DFT results

Q: What does r2SCAN+rVV10 give for Ca2Ga2O5(010) (Ima2) covered by Nb3Ge(110) (Pm-3n)?
A: The shortest nearest-neighbor distance across the interface is 1.86 Å and the interfacial dipole is -0.704 eV.

Q: What does HSE06 + spin-orbit coupling give for the junction between InGaAs (50% In) and InAsP (81.25% P), strained to InP (001)?
A: The CBM of InAs0.1875P0.8125 relative to In0.5Ga0.5As is 0.204 eV, the VBM of In0.5Ga0.5As relative to InAs0.1875P0.8125 is 0.310 eV, the calculated band gap of In0.5Ga0.5As is 0.652 eV and the calculated band gap of InAs0.1875P0.8125 is 1.17 eV.